Q: What does LAK on r2SCAN geometries give for an In atom (bonded to 5 O; to 4 O without the defect; 2.99 Å from the defect) at an O vacancy (charge +2; the missing O was bonded to 3 In; nearest metals In at 2.3 Å, In at 2.5 Å, In at 3.0 Å, In at 3.6 Å and In at 3.7 Å) in amorphous In-Zn oxide (In:Zn = 5:1) (remark: such values missed their lab check, which had only other elements; a learned potential made the glass; includes a lasting rearrangement of the glass)?
A: The ¹¹⁵In NMR quadrupolar coupling parameter C_Q is -283 MHz.

Q: What does LAK on r2SCAN geometries give for an In atom (bonded to 5 O; 3.27 Å from the defect) at an O vacancy (charge +2; the missing O was bonded to 1 In, 2 Ga and 1 Zn; nearest metals In at 2.3 Å, Zn at 2.4 Å, Ga at 2.6 Å, Ga at 2.7 Å and Ga at 3.1 Å) in amorphous phase of In-Ga-Zn-O with 3:2:1 cation stoichiometry (remark: such values missed their lab check, which had only other elements; a learned potential made the glass)?
A: The ¹¹⁵In NMR quadrupolar coupling parameter C_Q is 283 MHz.

Q: What does HSE06 on r2SCAN geometries give for an In atom (bonded to 5 O; 2.97 Å from the defect) at an O vacancy with one H 4.4 Å away (charge +1; as H on metal; the missing O was bonded to 1 In and 2 Ga; the metals nearest to the vacant site are Ga at 2.1 Å, Ga at 2.5 Å, In at 2.7 Å, In at 3.1 Å and Ga at 3.2 Å) in amorphous InGaO_x (In/Ga = 2/1) (remark: such values missed their lab check, which had only other elements; a learned potential made the glass)?
A: The ¹¹⁵In NMR quadrupolar coupling parameter C_Q is 276 MHz.

Q: What does LAK on r2SCAN geometries give for an In atom (neighbours O at 2.07, 2.07, 2.07 and 2.13 Å; nearest metal Zn at 3.22 Å; 2.13 Å from the defect) at an O vacancy (charge +2; the missing O was bonded to 2 In and 2 Zn; nearest metals In at 2.1 Å, In at 2.2 Å, Zn at 2.4 Å, Zn at 2.7 Å and Zn at 3.3 Å) in amorphous InZnO_x (In/Zn = 1/1) (remark: such values missed their lab check, which had only other elements; a learned potential made the glass)?
A: The ¹¹⁵In NMR quadrupolar coupling parameter C_Q is -261 MHz and the quadrupolar asymmetry parameter η<sub>Q</sub> is 0.81.

Q: What does HSE06 on r2SCAN geometries give for an In atom (bonded to 6 O at 2.13 to 2.49 Å) in amorphous InGaO_x (In/Ga = 3/1) (defect-free, quenched sample 6) (remark: such values missed their lab check, which had only other elements; a learned potential made the glass)?
A: The ¹¹⁵In NMR quadrupolar coupling parameter C_Q is 253 MHz.

Q: What does DFT-r2SCAN give for an In atom (bonded to 5 O; 2.46 Å from the defect) at two interstitial H from a split H2 (charge 0; as one H on metal and a hydroxyl; the metals nearest to either H are In at 1.9 Å, In at 2.0 Å, In at 2.5 Å, In at 2.6 Å and In at 2.7 Å) in amorphous phase of In-Ga-Zn-O with 10:1:1 cation stoichiometry (remark: such values missed their lab check, which had only other elements; a learned potential made the glass; the sign means little, as η is near 1)?
A: The ¹¹⁵In NMR quadrupolar coupling parameter C_Q is 195 MHz and the quadrupolar asymmetry parameter η<sub>Q</sub> is 0.96.

Task: estimate the HSE06 on r2SCAN geometries result for an In atom (bonded to 5 O and 1 H; to 6 O without the defect; 2.17 Å from the defect) at interstitial H (charge -1; as H on metal; nearest metals Zn at 1.7 Å, Ga at 2.0 Å, In at 2.2 Å, In at 2.3 Å and Zn at 2.9 Å) in amorphous In-Ga-Zn oxide (In:Ga:Zn = 2:3:1) (remark: such values missed their lab check, which had only other elements; a learned potential made the glass; usually not the lowest form at this charge).
Answer: ¹¹⁵In NMR quadrupolar coupling parameter C_Q -291 MHz

Task: estimate the DFT-r2SCAN result for an In atom (neighbours O at 2.05, 2.18, 2.19, 2.24 and 2.56 Å; H at 1.79 Å; nearest metal Zn at 3.02 Å; 1.79 Å from the defect) at an O vacancy holding two H (charge 0; as two H on metals; the missing O was bonded to 4 In; nearest metals In at 1.9 Å, In at 2.1 Å, In at 2.4 Å, In at 2.6 Å and In at 3.4 Å) in amorphous InZnO_x (In/Zn = 2/1) (remark: such values missed their lab check, which had only other elements; a learned potential made the glass).
Answer: ¹¹⁵In NMR quadrupolar coupling parameter C_Q -353 MHz and quadrupolar asymmetry parameter η<sub>Q</sub> 0.58

Q: What does HSE06 on r2SCAN geometries give for an In atom (with a share of the trapped electrons; neighbours O at 2.09, 2.22, 2.30 and 2.34 Å; nearest metal In at 2.80 Å; 4.23 Å from the defect) at interstitial H (charge -1; as a hydroxyl; nearest metals In at 2.5 Å, In at 2.5 Å, In at 2.6 Å, In at 2.8 Å and Ga at 3.0 Å) in amorphous InGaO_x (In/Ga = 1/1) (remark: such values missed their lab check, which had only other elements; a learned potential made the glass; metals trap two of the electrons, and in HSE06 such forms are almost never as stable as charge +1; includes a lasting rearrangement of the glass)?
A: The ¹¹⁵In NMR quadrupolar coupling parameter C_Q is -244 MHz and the quadrupolar asymmetry parameter η<sub>Q</sub> is 0.61.

Q: What does DFT-r2SCAN give for an In atom (bonded to 6 O; 2.66 Å from the defect) at an O vacancy holding one H (charge -1; as H on metal; the missing O was bonded to 4 In; nearest metals In at 1.6 Å, In at 2.0 Å, In at 2.3 Å, In at 2.7 Å and In at 3.8 Å) in amorphous phase of In-Ga-Zn-O with 4:1:1 cation stoichiometry (remark: such values missed their lab check, which had only other elements; a learned potential made the glass; it may ionize in a larger cell; metals trap two of the electrons, and in HSE06 such forms are almost never as stable as charge +1)?
A: The ¹¹⁵In NMR quadrupolar coupling parameter C_Q is -172 MHz and the quadrupolar asymmetry parameter η<sub>Q</sub> is 0.85.

Task: estimate the HSE06 on r2SCAN geometries result for an In atom (bonded to 5 O; 3.92 Å from the defect) at an O vacancy holding two H (charge +2; as one H on metal and a hydroxyl; the missing O was bonded to 1 In and 2 Ga; nearest metals Ga at 1.9 Å, Ga at 2.2 Å, In at 2.8 Å, In at 3.4 Å and In at 3.5 Å) in amorphous phase of In-Ga-Zn-O with 3:1:1 cation stoichiometry (remark: such values missed their lab check, which had only other elements; a learned potential made the glass; the sign means little, as η is near 1).
Answer: ¹¹⁵In NMR quadrupolar coupling parameter C_Q 245 MHz

Q: What does DFT-r2SCAN give for an In atom (bonded to 4 O and 1 H; to 5 O without the defect; 1.92 Å from the defect) at an O vacancy with one H 3.2 Å away (charge -1; as H on metal; the missing O was bonded to 3 In and 1 Ga; the metals nearest to the vacant site are Zn at 1.4 Å, In at 1.8 Å, In at 2.3 Å, Ga at 3.0 Å and Ga at 3.5 Å) in low-density amorphous InGaZnO<sub>4</sub> (5.53 g/cm³) (remark: such values missed their lab check, which had only other elements; a learned potential made the glass; metals trap two of the electrons, and in HSE06 such forms are almost never as stable as charge +1; includes a lasting rearrangement of the glass; the sign means little, as η is near 1)?
A: The ¹¹⁵In NMR quadrupolar coupling parameter C_Q is 235 MHz and the quadrupolar asymmetry parameter η<sub>Q</sub> is 0.92.

Task: estimate the DFT-r2SCAN result for an In atom (bonded to 5 O; 3.91 Å from the defect) at interstitial H (charge -1; as H on metal; nearest metals Zn at 1.7 Å, Zn at 1.7 Å, In at 3.2 Å, In at 3.2 Å and Zn at 3.5 Å) in amorphous phase of In-Ga-Zn-O with 2:1:2 cation stoichiometry (remark: such values missed their lab check, which had only other elements; a learned potential made the glass; usually not the lowest form at this charge).
Answer: ¹¹⁵In NMR quadrupolar coupling parameter C_Q 108 MHz and quadrupolar asymmetry parameter η<sub>Q</sub> 0.56

Task: estimate the DFT-r2SCAN result for an In atom (bonded to 5 O at 2.07 to 2.20 Å) in amorphous InZnO_x (In/Zn = 1/2) (defect-free, quenched sample 4) (remark: such values missed their lab check, which had only other elements; a learned potential made the glass).
Answer: ¹¹⁵In NMR quadrupolar coupling parameter C_Q -212 MHz and quadrupolar asymmetry parameter η<sub>Q</sub> 0.46

Q: What does LAK on r2SCAN geometries give for an In atom (bonded to 5 O; 2.52 Å from the defect) at an O vacancy holding two H (charge +2; as one H on metal and a hydroxyl; the missing O was bonded to 2 In and 1 Ga; nearest metals Ga at 1.9 Å, In at 2.7 Å, Ga at 3.0 Å, Ga at 3.2 Å and In at 3.4 Å) in amorphous InGaO_x (In/Ga = 1/2) (remark: such values missed their lab check, which had only other elements; a learned potential made the glass)?
A: The ¹¹⁵In NMR quadrupolar coupling parameter C_Q is -160 MHz.

Task: estimate the DFT-r2SCAN result for an In atom (bonded to 6 O at 2.06 to 2.28 Å) in non-crystalline In<sub>2</sub>O<sub>3</sub> (defect-free, quenched sample 7) (remark: such values missed their lab check, which had only other elements; a learned potential made the glass).
Answer: ¹¹⁵In NMR quadrupolar coupling parameter C_Q -173 MHz and quadrupolar asymmetry parameter η<sub>Q</sub> 0.53